## surface reaction CH3CH2CH2_ads → CH3CH2CH_ads + H_ads on single-crystal Co(0001)
rev-vdW-DF2 results
length of the breaking C-H bond in the transition state: 1.61 Å
modulus of the imaginary harmonic frequency of the transition structure on a rigid slab: 791 cm^-1
total net Bader charge of the adsorbed species in the TS geometry: -0.41 e
ZPE correction to the forward barrier: -0.12 eV

## Heusler ScPd2In (Fm-3m), r2SCAN structure
hybrid DFT (HSE06) results
remark: the lattice has imaginary phonons at 295 K in one or more functionals
resistivity–mean free path product, constant-λ approximation: 9.87 ×10⁻¹⁶ Ω m²

## Hf2Si2O5N2 (amorphous), reaction Hf-N + HF → Hf-F + H-N of one molecule with one Hf-N bond, at one 2.09 Å bond picked for a low transition state, with the attacked Hf bonded to 3 O and 3 N, and the leaving N to 1 Si and 2 Hf at angles of 111° and 122° to the bond, before the molecule comes
r²SCAN+rVV10 results
remark: a learned potential made the glass
Bader charge on the attacked Hf atom: 2.56 e
Bader effective charge of the departing N atom: -1.89 e

## diamond cubic Si (Fd-3m), Ag on Si's site next to interstitial H, charge +1, spin 1/2, about C1 symmetry, nucleus: Si with 4 Si at 2.36 to 2.37 Å, 3.76 Å from the atom with the most spin
DD-PBE0 on HSE06 geometries results
remark: the isotropic part lacks core polarization
isotropic part of the ²⁹Si hyperfine tensor: -16.8 MHz
²⁹Si dipolar hyperfine coupling T (A∥ = a_iso + 2T): -4.38 MHz

## clean Si(001)-2×1, with one C atom just under the site, reaction GeH4(g) → GeH3* + H* (dissociative adsorption) at the two atoms of one dimer (bare Si and bare Si), 2.36 nm² cell
transition-state theory on r²SCAN+rVV10 results
remark: this method missed its lab check on barriers; a barrierless path may exist
log10 of the reaction rate per free site in s⁻¹ from the gas at 1 Torr and 400 °C: 3.7
log10 of the reaction rate per free site in s⁻¹ from the gas at 1 Torr and 600 °C: 3.6
log10 of the reaction rate per free site in s⁻¹ from the gas at 1 Torr and 800 °C: 3.6
log10 of the reaction rate per free site in s⁻¹ from the gas at 1 Torr and 1000 °C: 3.6
log10 k_ads→TS (k in s⁻¹) at 400 °C: 10.2
log10 k_ads→TS (k in s⁻¹) at 600 °C: 10.6

## the gas-phase dissociation BClI2 → BClI + I
r²SCAN-D4//ωB97X-D3(BJ) results
remark: not checked against measurements
0 K bond dissociation energy: 3.24 eV

## AlN, As replacing Al (As_{Al}), charge -3, spin 1/2, about C1 symmetry, nucleus: N with 3 Al at 1.79 to 1.81 Å, 2.57 Å from the atom with the most spin
DD-PBE0 on HSE06 geometries results
remark: this charge is never the stable one
isotropic part of the nitrogen-14 hyperfine tensor: 42.3 MHz
axial part b of the ¹⁴N hyperfine interaction (A∥ = a_iso + 2b): 8.53 MHz
e²Qq/h (¹⁴N): -0.23 MHz
spin density integrated over the atom's Voronoi cell: 0.174 electrons

## Ge(OH)3-H + H2O2 reaction (Ge–H oxidation, aqueous), 3 further explicit waters, etchant at 1 mol/L, multistep oxidation
ωB97M-V/C-PCM//B3LYP-D4 results
remark: this method missed its lab check; the change with temperature is unreliable; probably too high, as this functional overestimates saddles with a long O-O bond; ωB97M-V's barriers for Ge and SiGe are far above those from measured etch rates
log10 of the reaction rate per bond in 1/s from the Eyring equation at 80 °C with 1 M etchant: -8.7

## reaction Rh(C2H4)2Cp(g) + 49/4 O2(g) → Rh(s) + 9 CO2(g) + 13/2 H2O(g)
rev-vdW-DF2 results
remark: this method missed its lab check, putting depositions too far uphill
electronic contribution to the reaction energy: -51.97 eV
free energy change of the reaction at 200 °C, 1 bar of each gas: -52.80 eV
free energy change of the reaction at 300 °C, 1 bar of each gas: -53.05 eV
free energy change of the reaction at 400 °C, 1 bar of each gas: -53.30 eV

## the gas-phase dissociative ionization e⁻ + Si(NMe2)2(OEt) → Si(NMe2)(OEt)⁺ + NMe2 + 2 e⁻
ωB97M-V//ωB97X-D3(BJ) results
remark: not checked against measurements
thermochemical threshold at 0 K: 9.75 eV

## RhZn13 (C2/m)
r²SCAN+rVV10//rev-vdW-DF2 results
remark: not checked against measurements
formation energy: -0.14 eV/atom

## free-standing (101) slab of polar orthorhombic (Pca21) HfO2 with 8 cation layers, polar axis c, 1×2 cell, with 1 × (F⁻ added on the positive face and O replaced by F on the negative face) per 73 Å² cell
one-shot HSE06 on r²SCAN+rVV10 orbitals and geometries results
remark: not checked against measurements
energy of the parent bulk crystal relative to the bulk monoclinic (P21/c) phase: 71.9 meV per cation
ΔIP vs. bare film (bulk VBM reference, mean of both surfaces): 0.39 eV

## cubic Y2O3 (Ia-3), Y vacancy (V_{Y}), charge 0, spin 1/2, on the Y site with 6 O at a mean 2.28 Å, about C2 symmetry, nucleus: Y with 6 O at 2.16 to 2.57 Å, 2.57 Å from the atom with the most spin, mean of 2 alike
r²SCAN on HSE06 geometries results
spin density integrated over the atom's Voronoi cell: -0.001 electrons

## reaction Ru(Me-amd)2(CO)2* → Ru(CH3NC(CH3)NCH2)(Me-amd)(CO)2* + H* on Ru(0001), Me-amd: N,N'-dimethylacetamidinate
rev-vdW-DF2 results
remark: this method puts whole depositions too far uphill
reaction energy with each species adsorbed separately: -1.57 eV

## Zr2Si (I4/mcm)
PBEsol + Boltzmann transport results
remark: the same calculation in r2SCAN missed its lab check
phonon-limited electrical resistivity along a at 295 K: 28.6 micro-ohm cm
c-axis phonon-limited resistivity at 295 K: 11.5 micro-ohm cm
direction-averaged phonon-limited resistivity at 295 K: 19.2 micro-ohm cm

## low quartz (SiO2), F at an interstitial site next to P replacing Si (F_{i}–P_{Si}), charge +1, spin 1/2, about C1 symmetry, nucleus: Si with 4 O at 1.59 to 1.68 Å, 1.68 Å from the atom with the most spin
r²SCAN on HSE06 geometries results
remark: HSE06, which gave the structure, may spread the hole too far
spin density integrated over the atom's Voronoi cell: -0.005 electrons